| compound | symmetry | functional | result |
|---|---|---|---|
| Al₅Mg₂ | C2/c, #15 | DFT (r2SCAN) | plasma frequency 8.10 eV; root-mean-square Fermi velocity 10.9 ×10⁵ m/s; interconnect figure of merit ρλ 8.78 ×10⁻¹⁶ Ω m²; plasma frequency along the direction where it is lowest 7.51 eV; maximum plasma frequency 8.52 eV; ρλ product along the best axis 7.95 ×10⁻¹⁶ Ω m² |
| Ca₂O₂Br₃ | C2/m, #12 | r²SCAN+rVV10 | net magnetization 0.00 Bohr magnetons per atom |